Calculated properties

crystal, space group, method, magnetic moment per atom [μB per atom]
K2Ce2MnSe6, C2/m, r²SCAN+rVV10, 0.45
triclinic CsPuI₆, "P1̄, No. 2", r²SCAN+U, 0.00